Calculated properties

r2SCAN gives Pb2TeS (R-3m, no. 166) a ρ of 7.81 g/cm³, an energy relative to competing phases of 24 meV per atom and a crystal binding energy relative to isolated atoms of 3.28 eV per atom.

r²SCAN+rVV10 predicts that YTe2 (P4/nmm) has a ρ of 6.56 g/cm³, an energy relative to competing phases of 45 meV per atom, a crystal binding energy relative to isolated atoms of 4.47 eV per atom and a DOS at the Fermi level of 0.16 per eV per atom.

r2SCAN gives W2SbAs3O12 (Pm, no. 6) a ρ of 6.11 g/cm³, an energy relative to competing phases of 29 meV per atom and a crystal binding energy relative to isolated atoms of 5.13 eV per atom.

r2SCAN predicts that IrSnSe (P2_1/c, no. 14) has a ρ of 10.59 g/cm³, an energy relative to competing phases of 11 meV per atom and a crystal binding energy relative to isolated atoms of 4.76 eV per atom.

r2SCAN predicts that NiAs-type manganese(II) selenide (P6_3/mmc, no. 194) has a ρ of 5.63 g/cm³, an energy relative to competing phases of 14 meV per atom and a crystal binding energy relative to isolated atoms of 3.80 eV per atom. In experiments on MnSe (Fm-3m), the cohesive energy is 3.52 eV per atom (heats of formation). In experiments on MnSe (cubic, Fm-3m), the density is 5.59 g/cm³ (288 K).

r2SCAN predicts that Sc2MnS4 (Fd-3m, no. 227) has a ρ of 3.04 g/cm³, an energy relative to competing phases of -15 meV per atom and a crystal binding energy relative to isolated atoms of 5.19 eV per atom. In the lab, it shows a density of 3.03 g/cm³ (spinel).

r²SCAN+rVV10 predicts that Sn2Te3 (R-3m) has a ρ of 6.50 g/cm³, an energy relative to competing phases of 0 meV per atom, a crystal binding energy relative to isolated atoms of 3.12 eV per atom and a DOS at the Fermi level of 0.45 per eV per atom.

r2SCAN gives tristrontium aluminate (R-3m, no. 166) a ρ of 4.06 g/cm³, an energy relative to competing phases of 29 meV per atom and a crystal binding energy relative to isolated atoms of 5.87 eV per atom.

r2SCAN gives Ag2MgSnSe4 (P-42m) a ρ of 5.11 g/cm³, an energy relative to competing phases of 18 meV per atom and a crystal binding energy relative to isolated atoms of 3.18 eV per atom.

r²SCAN+rVV10 gives Pd2Ta3 (R-3m, no. 166) a ρ of 15.13 g/cm³, an energy relative to competing phases of 261 meV per atom, a crystal binding energy relative to isolated atoms of 6.83 eV per atom and a DOS at the Fermi level of 0.91 per eV per atom.

vdW-DF3-opt2 gives SnCu2 (P4/nmm, no. 129) a ρ of 8.53 g/cm³, an energy relative to competing phases of 21 meV per atom and a DOS at the Fermi level of 0.32 per eV per atom.

r²SCAN+rVV10 gives Bi3Sn9Ba4 (R3m, no. 160) a ρ of 7.22 g/cm³, an energy relative to competing phases of 35 meV per atom, a crystal binding energy relative to isolated atoms of 3.52 eV per atom and a DOS at the Fermi level of 0.41 per eV per atom.